DFT results

Al (Fm-3m), free-standing 1.51 nm diameter [100] nanowire, 45 atoms per repeat, 300 K, current along the wire by RPBE on rescaled r²SCAN geometries (remark: not checked against measurements) -> ballistic conductance at E − E_F = -0.2 eV 26.8 G₀, ballistic conductance at E − E_F = -0.1 eV 28.1 G₀, ballistic conductance at E − E_F = +0.1 eV 28.3 G₀, ballistic conductance at E − E_F = +0.2 eV 29.6 G₀
tantalum(III) nitride (P-6m2), suspended 0.62 nm diameter [0001]-oriented nanowire, 8 atoms per unit cell, composition Ta4N4, T = 300 K, transport along the wire axis by r²SCAN (remark: not checked against measurements; partly reconstructed from the ideal cut; magnetic here, unlike the bulk, perhaps spuriously) -> ballistic conductance 2.00 G₀, specific ballistic conductance G_b/A 0.519 ×10¹⁵ S/m², per-area ballistic conductance ratio (G/A)/(G/A)_bulk 22.0, bulk-normalized conductivity (CRTA, same τ as bulk) 38.4, ballistic conductance fraction max(G↑, G↓)/(G↑ + G↓) 50 %
tungsten monocarbide (P-6m2), suspended 1.33 nm diameter [0001]-oriented nanowire, 38 atoms per unit cell, composition W19C19, T = 300 K, transport along the wire axis by r²SCAN (remark: not checked against measurements; partly reconstructed from the ideal cut; magnetic here, unlike the bulk, perhaps spuriously; functionals differ widely on its moments; the k-mesh may miscount a channel) -> ballistic conductance 9.09 G₀, specific ballistic conductance G_b/A 0.503 ×10¹⁵ S/m², per-area ballistic conductance ratio (G/A)/(G/A)_bulk 2.27, bulk-normalized conductivity (CRTA, same τ as bulk) 1.41, relative contribution of the majority spin channel to the total ballistic conductance 53 %
metallic silver (Fm-3m), suspended 0.57 nm diameter [100]-oriented nanowire, temperature 300 K, axial current flow, 6 atoms in the 1D unit cell by r²SCAN (remark: not checked against measurements; very sensitive to the Fermi level) -> ballistic conductance 2.34 G₀, specific ballistic conductance G_b/A 0.717 ×10¹⁵ S/m², per-area ballistic conductance ratio (G/A)/(G/A)_bulk 0.838, bulk-normalized conductivity (CRTA, same τ as bulk) 0.649
titanium disilicide (Fddd), suspended 1.32 nm diameter [010]-oriented nanowire, a < b < c setting, 81 atoms per wire unit cell, composition Ti27Si54, T = 300 K, transport along the wire axis by RPBE on rescaled r²SCAN geometries (remark: not checked against measurements; partly reconstructed from the ideal cut; the k-mesh may miscount a channel) -> ballistic conductance 5.67 G₀, specific ballistic conductance G_b/A 0.313 ×10¹⁵ S/m², per-area ballistic conductance ratio (G/A)/(G/A)_bulk 0.535, bulk-normalized conductivity (CRTA, same τ as bulk) 0.177
ruthenium monoaluminide (Pm-3m), suspended 1.56 nm diameter [111]-oriented nanowire, 74 atoms per unit cell, composition Al37Ru37, T = 300 K, transport along the wire axis by RPBE on rescaled r²SCAN geometries (remark: not checked against measurements; functionals differ widely on its moments; the k-mesh may miscount a channel) -> ballistic conductance at E − E_F = -0.2 eV 18.0 G₀, ballistic conductance at E − E_F = -0.1 eV 13.9 G₀, ballistic conductance at E − E_F = +0.1 eV 12.1 G₀, ballistic conductance at E − E_F = +0.2 eV 11.1 G₀
AlPt (P2_13), suspended 1.58 nm diameter [100]-oriented nanowire, 66 atoms per unit cell, composition Al33Pt33, T = 300 K, transport along the wire axis by r²SCAN (remark: not checked against measurements; the k-mesh may miscount a channel) -> ballistic conductance at E − E_F = -0.2 eV 4.20 G₀, ballistic conductance at E − E_F = -0.1 eV 4.33 G₀, ballistic conductance at E − E_F = +0.1 eV 3.21 G₀, ballistic conductance at E − E_F = +0.2 eV 4.10 G₀
rhodium aluminide (Pm-3m), suspended 0.57 nm diameter [111]-oriented nanowire, 10 atoms per unit cell, composition Al5Rh5, T = 300 K, transport along the wire axis by r²SCAN (remark: not checked against measurements) -> ballistic conductance at E − E_F = -0.2 eV 2.00 G₀, ballistic conductance at E − E_F = -0.1 eV 1.77 G₀, ballistic conductance at E − E_F = +0.1 eV 2.67 G₀, ballistic conductance at E − E_F = +0.2 eV 2.67 G₀
titanium(III) nitride (Fm-3m), suspended 0.96 nm diameter [100]-oriented nanowire, 32 atoms per unit cell, composition Ti16N16, T = 300 K, transport along the wire axis by RPBE on rescaled r²SCAN geometries (remark: not checked against measurements; its moments gain little, and may vanish with more k-points) -> ballistic conductance 9.66 G₀, specific ballistic conductance G_b/A 1.02 ×10¹⁵ S/m², per-area ballistic conductance ratio (G/A)/(G/A)_bulk 0.932, bulk-normalized conductivity (CRTA, same τ as bulk) 0.702, relative contribution of the majority spin channel to the total ballistic conductance 49 %
platinum monosilicide (Pnma), suspended 0.44 nm diameter [001]-oriented nanowire, 6 atoms per unit cell, composition Pt3Si3, T = 300 K, transport along the wire axis by PBEsol on rescaled r²SCAN geometries (remark: not checked against measurements; partly reconstructed from the ideal cut; gapped, so only thermal carriers conduct and the value is very unsure) -> ballistic conductance 0.0004 G₀, specific ballistic conductance G_b/A 0.0002 ×10¹⁵ S/m², per-area ballistic conductance ratio (G/A)/(G/A)_bulk 0.0005, bulk-normalized conductivity (CRTA, same τ as bulk) 0.0001
IrSi (Pnma), free-standing 0.74 nm diameter [010] nanowire, 10 atoms per repeat, as Ir5Si5, 300 K, current along the wire by PBEsol on rescaled r²SCAN geometries (remark: not checked against measurements; functionals differ widely on its moments; its moments gain little, and may vanish with more k-points) -> ballistic conductance at E − E_F = -0.2 eV 2.50 G₀, ballistic conductance at E − E_F = -0.1 eV 3.16 G₀, ballistic conductance at E − E_F = +0.1 eV 4.33 G₀, ballistic conductance at E − E_F = +0.2 eV 4.34 G₀
dipalladium silicide (P-62m), suspended 0.96 nm diameter [0001]-oriented nanowire, 18 atoms per unit cell, composition Pd12Si6, T = 300 K, transport along the wire axis by PBEsol on rescaled r²SCAN geometries (remark: not checked against measurements) -> ballistic conductance 6.69 G₀, specific ballistic conductance G_b/A 0.722 ×10¹⁵ S/m², per-area ballistic conductance ratio (G/A)/(G/A)_bulk 1.51, bulk-normalized conductivity (CRTA, same τ as bulk) 1.25
elemental tantalum (Im-3m), suspended 0.44 nm diameter [110]-oriented nanowire, temperature 300 K, axial current flow, 4 atoms in the 1D unit cell by PBEsol on rescaled r²SCAN geometries (remark: not checked against measurements; run without spin, though it may be magnetic) -> ballistic conductance 3.94 G₀, specific ballistic conductance G_b/A 2.01 ×10¹⁵ S/m², per-area ballistic conductance ratio (G/A)/(G/A)_bulk 1.12, bulk-normalized conductivity (CRTA, same τ as bulk) 0.983
gold (Fm-3m), suspended 0.47 nm diameter [111]-oriented nanowire, temperature 300 K, axial current flow, 7 atoms in the 1D unit cell by PBEsol + non-self-consistent spin-orbit coupling on rescaled r²SCAN geometries (remark: not checked against measurements) -> ballistic conductance 1.03 G₀, specific ballistic conductance G_b/A 0.475 ×10¹⁵ S/m², per-area ballistic conductance ratio (G/A)/(G/A)_bulk 0.556, bulk-normalized conductivity (CRTA, same τ as bulk) 0.0981
elemental ruthenium (P6_3/mmc), suspended 0.64 nm diameter [0001]-oriented nanowire, temperature 300 K, axial current flow, 10 atoms in the 1D unit cell by PBEsol on rescaled r²SCAN geometries (remark: not checked against measurements) -> ballistic conductance 4.63 G₀, specific ballistic conductance G_b/A 1.14 ×10¹⁵ S/m², per-area ballistic conductance ratio (G/A)/(G/A)_bulk 0.675, bulk-normalized conductivity (CRTA, same τ as bulk) 0.178, relative contribution of the majority spin channel to the total ballistic conductance 54 %
tungsten silicide (I4/mmm), suspended 0.63 nm diameter [001]-oriented nanowire, 18 atoms per unit cell, composition W6Si12, T = 300 K, transport along the wire axis by PBEsol + non-self-consistent spin-orbit coupling on rescaled r²SCAN geometries (remark: not checked against measurements) -> ballistic conductance at E − E_F = -0.2 eV 2.71 G₀, ballistic conductance at E − E_F = -0.1 eV 2.66 G₀, ballistic conductance at E − E_F = +0.1 eV 1.80 G₀, ballistic conductance at E − E_F = +0.2 eV 1.99 G₀
nickel disilicide (Fm-3m), suspended 1.97 nm diameter [110]-oriented nanowire, 89 atoms per unit cell, composition Ni30Si59, T = 300 K, transport along the wire axis by RPBE on rescaled r²SCAN geometries (remark: not checked against measurements; the k-mesh may miscount a channel) -> ballistic conductance at E − E_F = -0.2 eV 19.2 G₀, ballistic conductance at E − E_F = -0.1 eV 18.9 G₀, ballistic conductance at E − E_F = +0.1 eV 20.2 G₀, ballistic conductance at E − E_F = +0.2 eV 21.8 G₀
osmium (P6_3/mmc), suspended 1.65 nm diameter [10-10]-oriented nanowire, temperature 300 K, axial current flow, 72 atoms in the 1D unit cell by PBEsol on rescaled r²SCAN geometries (remark: not checked against measurements; the k-mesh may miscount a channel) -> ballistic conductance 12.7 G₀, specific ballistic conductance G_b/A 0.465 ×10¹⁵ S/m², per-area ballistic conductance ratio (G/A)/(G/A)_bulk 0.409, bulk-normalized conductivity (CRTA, same τ as bulk) 0.0965
moly disilicide (I4/mmm), suspended 0.8 nm diameter [100]-oriented nanowire, 12 atoms per unit cell, composition Mo4Si8, T = 300 K, transport along the wire axis by RPBE on rescaled r²SCAN geometries (remark: not checked against measurements) -> ballistic conductance at E − E_F = -0.2 eV 4.17 G₀, ballistic conductance at E − E_F = -0.1 eV 3.77 G₀, ballistic conductance at E − E_F = +0.1 eV 3.15 G₀, ballistic conductance at E − E_F = +0.2 eV 4.08 G₀
scandium trialuminide (Pm-3m), suspended 1.3 nm diameter [100]-oriented nanowire, 32 atoms per unit cell, composition Al24Sc8, T = 300 K, transport along the wire axis by r²SCAN (remark: not checked against measurements) -> ballistic conductance 5.80 G₀, specific ballistic conductance G_b/A 0.336 ×10¹⁵ S/m², per-area ballistic conductance ratio (G/A)/(G/A)_bulk 0.579, bulk-normalized conductivity (CRTA, same τ as bulk) 0.282
tantalum monoarsenide (I4_1md), suspended 0.44 nm diameter [100]-oriented nanowire, 3 atoms per unit cell, composition TaAs2, T = 300 K, transport along the wire axis by PBEsol on rescaled r²SCAN geometries (remark: not checked against measurements; the relaxation wasn't fully converged; very sensitive to the Fermi level) -> ballistic conductance 1.67 G₀, specific ballistic conductance G_b/A 0.867 ×10¹⁵ S/m², per-area ballistic conductance ratio (G/A)/(G/A)_bulk 21.4, bulk-normalized conductivity (CRTA, same τ as bulk) 17.7, relative contribution of the majority spin channel to the total ballistic conductance 98 %
copper (Fm-3m), suspended 1.99 nm diameter [110]-oriented nanowire, temperature 300 K, axial current flow, 69 atoms in the 1D unit cell by RPBE on rescaled r²SCAN geometries (remark: not checked against measurements; the k-mesh may miscount a channel) -> ballistic conductance 45.6 G₀, specific ballistic conductance G_b/A 1.07 ×10¹⁵ S/m², per-area ballistic conductance ratio (G/A)/(G/A)_bulk 0.960, bulk-normalized conductivity (CRTA, same τ as bulk) 0.816
molybdenum (Im-3m), suspended 0.75 nm diameter [100]-oriented nanowire, temperature 300 K, axial current flow, 9 atoms in the 1D unit cell by r²SCAN (remark: not checked against measurements; magnetic here, unlike the bulk, perhaps spuriously; functionals differ widely on its moments; another spin state competes) -> ballistic conductance at E − E_F = -0.2 eV 11.3 G₀, ballistic conductance at E − E_F = -0.1 eV 11.4 G₀, ballistic conductance at E − E_F = +0.1 eV 10.2 G₀, ballistic conductance at E − E_F = +0.2 eV 7.78 G₀
TiSi (Pnma), free-standing 0.82 nm diameter [001] nanowire, 18 atoms per repeat, as Ti9Si9, 300 K, current along the wire by r²SCAN (remark: not checked against measurements; magnetic here, unlike the bulk, perhaps spuriously; very sensitive to the Fermi level; a lower magnetic state may have been missed) -> ballistic conductance at E − E_F = -0.2 eV 2.52 G₀, ballistic conductance at E − E_F = -0.1 eV 1.85 G₀, ballistic conductance at E − E_F = +0.1 eV 2.01 G₀, ballistic conductance at E − E_F = +0.2 eV 2.79 G₀